When a 5-atom Nb cluster on bare β-Mo2N(001) (lowest form found, unreacted with the surface) is calculated with RPBE (remark: the same calculation in r2SCAN+rVV10 missed its lab check; rests on an intact structure that is metastable against reacting with the surface), the binding energy relative to separate adsorbed clusters of 3 and 2 atoms (positive if bound) is 1.87 eV.